Simulation summary

crystal & case & functional & remark & energy released on relaxing charge state -1 from the equilibrium geometry of charge state -2 to its own [eV] & dimensionless Huang–Rhys coupling constant S for the defect relaxing in charge state -1 from its charge -2 geometry & effective phonon energy ħΩ in charge state -1, along the -1/-2 configuration coordinate [meV] & energy released on relaxing charge state -2 from the equilibrium geometry of charge state -1 to its own [eV] & dimensionless Huang–Rhys coupling constant S for the defect relaxing in charge state -2 from its charge -1 geometry & effective phonon energy ħΩ in charge state -2, along the -1/-2 configuration coordinate [meV] \\
\hline
monoclinic hafnium oxide & Pd$_{Hf}$, total spin moment of 1 μB in the -1 charge state and 0 μB in the -2 charge state, with a metastable structure in the -1 charge state & DD-r2SCAN & a lower electronic state was found; such values missed their lab check & 1.03 & 49 & 16 & 1.78 & 71 & 22 \\
germanium (Ge) & Co$_{Ge}$, M$_{tot}$ = 2 μ_B at q = -1, M$_{tot}$ = 3 μ_B at q = -2 & HSE06 & this level is far from its measurements; such values missed their lab check & 0.03 & 2.5 & 13 & 0.04 & 2.8 & 14 \\